Simulation summary

crystal; symmetry; case; method; result
monoclinic Pb6S5Te; P2/m, No. 10; -; r²SCAN; "cell parameter a 7.432 Å; unit-cell edge length b 4.294 Å; c-axis lattice parameter 10.52 Å"
rhombohedral MgLa2MnO6; R-3, No. 148; -; r²SCAN; "cell parameter a 5.512 Å; c-axis lattice parameter 13.27 Å"
tetragonal ordered Cd0.5Zn0.5Se; I-42d, No. 122; antimony at the selenium position, on 1 of 16 sublattice sites; r²SCAN; "cell parameter a 5.907 Å; c-axis lattice parameter 11.88 Å; average nearest-neighbor distance at the 4-coordinate dopant site 2.675 Å; atomic volume change ΔΩ/Ω0 1.298 %"
orthorhombic In2GaAs2Sb; Pmm2, No. 25; phosphorus at the arsenic position (site 3 of 4), on 1 of 8 sublattice sites; r²SCAN; "cell parameter a 4.297 Å; unit-cell edge length b 4.313 Å; c-axis lattice parameter 18.37 Å; average nearest-neighbor distance at the 4-coordinate dopant site 2.579 Å; atomic volume change ΔΩ/Ω0 -0.858 %"